Simulation summary

We ran r2SCAN on N on O's site in amorphous InGaZnO4 (cooled at 270 K/ps) (charge -1, as a nitride ion, with N bonded to Ga at 1.84 Å, Zn at 1.92 Å, Zn at 2.00 Å, In at 2.13 Å) (remark: a learned potential made the glass) and found that its highest harmonic wavenumber of the defect's atoms, with the host held is 735 cm-1 and its Bader charge of that N is -1.53 e.